DFT results

With r2SCAN, we obtain for the Ba₂ZnAl₂ (010) surface (Immm, #71) (thickness t = 6.8 Å) (remark: doubtful) a density of states N(E) averaged over approximately EF ± 0.2 eV of 0.841 states/eV per atom.
Calculations on the Ca₈PtIn₂ (001) surface (C2/m, #12) (thickness t = 20.2 Å) with OFR2 yield a density of states N(E) averaged over approximately EF ± 0.2 eV of 0.925 states/eV per atom.
With TASK, we obtain for Mo₂RhNi (Pmmm, #47) a density of states N(E) averaged over approximately EF ± 0.2 eV of 0.695 states/eV per atom and a Fermi velocity averaged over the Fermi surface of 3.873 10⁵ m/s.
With N12, we obtain for a (10-11) film of YSi2 (about 8 Å thick, with Sn for the outermost Si) a density of states N(E) averaged over approximately EF ± 0.2 eV of 0.476 states/eV per atom.
Calculations on the AgAl₃ (100) surface (P4/nmm, #129) (thickness t = 5.7 Å) with LDA yield a density of states N(E) averaged over approximately EF ± 0.2 eV of 0.379 states/eV per atom.
With PBEsol, we obtain for the Ti₅Rh₄Pt (110) surface (P4/mmm, #123) (thickness t = 8.2 Å) a density of states N(E) averaged over approximately EF ± 0.2 eV of 1.103 states/eV per atom.
Calculations on ZrNb₃CN₃ (P3m1, #156) with r2SCAN+SOC yield a density of states N(E) averaged over approximately EF ± 0.2 eV of 0.414 states/eV per atom.
With PBEsol, we obtain for the CoCuAl₅ (112̄0) surface (R3m, #160) (thickness t = 5.6 Å) a density of states N(E) averaged over approximately EF ± 0.2 eV of 0.588 states/eV per atom, a spin polarization near the Fermi level of -14.77 % and a largest local magnetic moment (spin contribution) of 1.119 μB.
With LDA, we obtain for the (010) surface of Ir2Sn3 (C2/c) (9.0 Å film) a density of states N(E) averaged over approximately EF ± 0.2 eV of 0.341 states/eV per atom.
With PBEsol, we obtain for the (11-20) surface of Pt3CuAl6 (P3m1) (8.4 Å film) (remark: doubtful) a density of states N(E) averaged over approximately EF ± 0.2 eV of 0.380 states/eV per atom.
Calculations on TaNb₂W₃ (P4/mmm, #123) with HSE06 yield a density of states N(E) averaged over approximately EF ± 0.2 eV of 0.626 states/eV per atom.
With PBEsol, we obtain for the (110) surface of ScNi2Ga (Fm-3m) (8.4 Å film) a density of states N(E) averaged over approximately EF ± 0.2 eV of 0.673 states/eV per atom.
Calculations on the Ag₄Cu (100) surface (Cmcm, #63) (thickness t = 5.9 Å) with r2SCAN yield a density of states N(E) averaged over approximately EF ± 0.2 eV of 0.308 states/eV per atom.
Calculations on the TaNi₄Ga (010) surface (C2/m, #12) (thickness t = 7.8 Å) with HSEsol yield a density of states N(E) averaged over approximately EF ± 0.2 eV of 0.452 states/eV per atom.
Calculations on PtNiCu₃ (Imm2, #44) with PBEsol yield a density of states N(E) averaged over approximately EF ± 0.2 eV of 0.699 states/eV per atom.
Calculations on the TaNi₂Al₅ (100) surface (I4/mmm, #139) (thickness t = 9.8 Å) with LDA yield a density of states N(E) averaged over approximately EF ± 0.2 eV of 0.369 states/eV per atom.
With HSE06, we obtain for the Ta₅Ru₆Cu (001) surface (Immm, #71) (thickness t = 13.1 Å) (remark: doubtful) a density of states N(E) averaged over approximately EF ± 0.2 eV of 0.488 states/eV per atom.
Calculations on MgNbCo₂ (P4/mmm, #123) with HSE06 yield a density of states N(E) averaged over approximately EF ± 0.2 eV of 0.330 states/eV per atom, a spin polarization near the Fermi level of -0.92 % and a largest local magnetic moment (spin contribution) of 1.470 μB.
Calculations on a two-dimensional crystal of PtVMoSe₆ (Cm, #8) (1 layer thick) with rVV10 yield a density of states N(E) averaged over approximately EF ± 0.2 eV of 0.498 states/eV per atom.
Calculations on YFe₂BSi (I4mm, #107) with HISS (remark: doubtful: the run may have ended in a false, metastable or unconverged electronic or spin state) yield a density of states N(E) averaged over approximately EF ± 0.2 eV of 0.341 states/eV per atom, a spin polarization near the Fermi level of 5.24 % and a largest local magnetic moment (spin contribution) of 2.923 μB.
Calculations on the Zr₅Mo (110) surface (P4/mmm, #123) (thickness t = 7.0 Å) with v2-sregTM yield a density of states N(E) averaged over approximately EF ± 0.2 eV of 1.542 states/eV per atom.
Calculations on the (001) surface of Zn2ZrGe2 (Cmcm) (5.7 Å film) with HSE06 (remark: doubtful) yield a density of states N(E) averaged over approximately EF ± 0.2 eV of 0.376 states/eV per atom.
With PBEsol, we obtain for the MgYPd₂ (110) surface (P4/mmm, #123) (thickness t = 4.8 Å) a density of states N(E) averaged over approximately EF ± 0.2 eV of 0.609 states/eV per atom.
Calculations on NiAuZn₃ (P2₁/m, #11) with HISS+SOC yield a density of states N(E) averaged over approximately EF ± 0.2 eV of 0.203 states/eV per atom.
Calculations on the YScZnIn (110) surface (F4̄3m, #216) (thickness t = 5.0 Å) with PBEsol yield a density of states N(E) averaged over approximately EF ± 0.2 eV of 1.417 states/eV per atom.
With HSE06, we obtain for the CrRh (100) surface (Cmmm, #65) (thickness t = 5.7 Å) a density of states N(E) averaged over approximately EF ± 0.2 eV of 0.640 states/eV per atom.
With HSE06, we obtain for a (110)-oriented film of NbCu₂ (t_film ≈ 10 Å, surface ∥ parent {100}_cubic) a density of states N(E) averaged over approximately EF ± 0.2 eV of 0.553 states/eV per atom.
Calculations on a (001)-oriented film of nickel monosilicide (around 8 angstroms thick, outermost nickel swapped out for platinum) with MGGAC yield a density of states N(E) averaged over approximately EF ± 0.2 eV of 0.351 states/eV per atom.
With HSEsol, we obtain for the Ti₂NbGe₆ (001) surface (C222, #21) (thickness t = 6.7 Å) a density of states N(E) averaged over approximately EF ± 0.2 eV of 0.650 states/eV per atom.
With HSE06, we obtain for the SrNi₂Sb₂ (100) surface (P4/nmm, #129) (thickness t = 8.9 Å) a density of states N(E) averaged over approximately EF ± 0.2 eV of 0.371 states/eV per atom.
With BEEF-vdW, we obtain for the (11-20) surface of AgCu3Ni2Sn2 (R-3m) (10.7 Å film) a density of states N(E) averaged over approximately EF ± 0.2 eV of 0.420 states/eV per atom.
Calculations on the ZrIr (001) surface (Cmcm, #63) (thickness t = 8.6 Å) with vdW-DF3-opt2 yield a density of states N(E) averaged over approximately EF ± 0.2 eV of 0.770 states/eV per atom.